Cs2PdH6 (space group Fm-3m) by r²SCAN+D3(BJ)-ATM → formation energy per atom -0.3 eV per atom
ordered Ta0.5Nb0.5As2 (space group Cm) by GAM → formation energy per atom -0.1 eV per atom
VWC (space group P31m) by PET-OMAD-S (machine-learned potential) → formation energy per atom -0.4 eV per atom
Ga2AlN2As (space group P3m1) by HSE06 → formation energy per atom -0.4 eV per atom
Pb3ZnSeTe3 (space group Amm2) by r2SCAN → formation energy per atom -0.5 eV per atom
GaSeBr (space group P21/m) by rVV10 → formation energy per atom -0.8 eV per atom
FrNa2TaO4 (space group I-42m) by r2SCAN → formation energy per atom -2.4 eV per atom
Pt7Cu (space group Fm-3m) by LAK → formation energy per atom -0.1 eV per atom